Simulation summary

Compound	Space group	Case	Functional	Result
trigonal Al2Ta4CN	P-3m1, trigonal	neutral vacant N site, cell size N_atoms = 32	DFT-PBEsol	near-Fermi-level density of states (DOS, window half-width ≈ 0.4 eV) 0.366 states/eV per atom
Hf2CSe	R3m	Sn substituting for Hf (site 1 of 2), 1 in 14	DFT (r2SCAN)	cell length a 3.427 Å; unit cell dimension c 19.08 Å; mean distance between the dopant and its 3 nearest neighbours 2.453 Å; relative change in volume per atom 2.272 %
orthorhombic Pd2CaSb	Pnma, orthorhombic	Ba at the Ca position, sublattice concentration 1/8	rVV10	near-Fermi-level density of states (DOS, window half-width ≈ 0.4 eV) 0.337 states/eV per atom
tetragonal Cu4Nb5Si4	I4/m, tetragonal	Pb at the Si position, sublattice concentration 1/12	hybrid DFT (HSE06)	near-Fermi-level density of states (DOS, window half-width ≈ 0.4 eV) 0.256 states/eV per atom
InAl3AsSb3	Pm	Ga substituting for Al (next to 1 As and 3 Sb), 1 in 12	DFT (r2SCAN)	cell length a 7.520 Å; unit-cell edge length b 4.339 Å; unit cell dimension c 7.545 Å; mean distance between the dopant and its 4 nearest neighbours 2.640 Å; relative change in volume per atom -0.074 %
monoclinic Ti5ZrC6	C2/m, monoclinic	-	DFT (r2SCAN)	E_form -1.0 eV atom⁻¹
Hf2RuRh	P4/mmm	(110) surface, 4.5 Å film	DFT (r2SCAN)	near-Fermi-level density of states (DOS, window half-width ≈ 0.2 eV) 0.654 states/eV per atom
rhombohedral Al4B3P3As4	R3m, rhombohedral	neutral vacant As site (site 3 of 4), pure-element reservoirs, 56-atom supercell	DFT (r2SCAN)	formation energy 2.7 eV